| Crystal | Space group | System | Method | Remark | Result |
|---|---|---|---|---|---|
| ZrVSi | #129 | - | r2SCAN meta-GGA | the magnetic order is undecided | net spin moment 0.00 μB per atom |
| Ca₅O₄(OH)₂ | #164 | scheme: MBD-FI, parts: layers | HSE06 without dispersion (on r²SCAN+rVV10's structures) | - | exfoliation energy per unit area from dispersion-uncorrected HSE06 2.2 meV Å⁻² |
| NaAgGa₂O₄ | #82 | - | HSE06 hybrid DFT | - | computed band gap 2.46 eV |
| CuCdF₄ | #140 | - | r2SCAN meta-GGA | - | site magnetic moment (max.) 0.76 Bohr magnetons; saturation magnetization 0.00 T; min(E_non-FM) − E_FM -2 meV per magnetic atom |